Computed values

Within hybrid DFT (HSE06), Pt5Ag3 in Amm2 (+1% biaxial strain in the (001) plane) is found to have a calculated VBM–CBM gap of 0.00 eV.
CdSnSTe in P4/mmm (at 2 GPa) was studied in HSEsol, where its calculated VBM–CBM gap equals 0.00 eV.